DFT results

With a mean-field microkinetic model on optB88-vdW//rev-vdW-DF2 (worse than guessing on published processes), we obtain for thermal atomic layer deposition of iridium on Ir(111) with Ir(EtCp)(CO)₂ as precursor, HI as first co-reactant and H2 as second co-reactant (doses: 10 Pa for 2 s then 100 Pa for 10 s then 100 Pa for 10 s, with 5 s purges) (remark: this model missed its lab check; the precursor already loosens a ligand as it lands; the model has no sink for the precursor's carbon, so any that stays limits growth; unlimited, CVD-like growth from an endless supply of gas, with solid C favoured) a net Ir growth per cycle (300 °C) of 80 atoms/nm² and a net Ir growth per cycle (400 °C) of 300 atoms/nm².